Computed values

r2SCAN+rVV10 predicts that a surface Ru atom (bonded to H, O and 9 Ru; 1.1 Å below the adsorbate-free surface's top heavy atom; one of 2 alike) beside the adsorbed product of the step N2H4 → NHNH2* + H* (N2H4 dissociates at a bond to H) on Ru(0001)-p(2×2)-O (θ = 1/4, hcp sites) (θ = 0.99 nm⁻²) (remark: the product may have lower forms) has a Ru–H bond length of 1.89 Å, a Ru–O bond length of 2.02 Å, a shortest Ru–Ru bond length of 2.55 Å and a maximum bond distance r_max(Ru–Ru) of 2.85 Å.